| Formula | Symmetry | Case | Theory | Remark | Zr-91 spin-dipolar hyperfine constant A_dip (A∥ = A_iso + 2A_dip) [MHz] |
|---|---|---|---|---|---|
| ordered Hf0.5Zr0.5O2 | Pc | F-Sc pair (FO–ScHf), polar orthorhombic phase, Hf and Zr in alternate (001) planes, charge -1, spin 1/2, on the O site with 2 Hf and 1 Zr at a mean 2.11 Å, about C1 symmetry, nucleus: Zr with 6 O at 2.08 to 2.27 Å and 1 F at 2.34 Å, with the most spin | DFT-HSE06 | hardly checked against measurements for such a metal; the orbital term is left out, and may be large; the isotropic part lacks core polarization | -18.4 |
| monoclinic zirconia | P21/c | Mg-Ta pair (MgZr–TaZr), charge -2, spin 1/2, about C1 symmetry, nucleus: Zr with 7 O at 2.07 to 2.26 Å, 3.47 Å from the atom with the most spin | DFT-HSE06 | hardly checked against measurements for such a metal; the isotropic part lacks core polarization | -0.56 |